Calculated properties

Calculations on TaCoIrNi [Pmmm] with PBEsol+SOC yield a D(E) averaged from about 0.2 eV below to about 0.2 eV above E$_{F}$ of 0.637 states/eV per atom, a maximum local spin moment of 0.524 μB and a largest orbital moment magnitude on any atom of 0.042 μB.

With rMS-RPBEl, we obtain for MnCoGa [I4mm] a D(E) averaged from about 0.2 eV below to about 0.2 eV above E$_{F}$ of 0.206 states/eV per atom, an average Fermi velocity of 8.092 10⁵ m/s, a spin polarization near the Fermi level of 80.16 % and a maximum local spin moment of 3.542 μB.